Calculated properties

| crystal | symmetry | method | mean distance from the Tl site to its 4 nearest neighbours [Å] |
|---|---|---|---|
| monoclinic TlGeTe$_3$ | P2$_1$/m | GGA-PBEsol | 2.995 |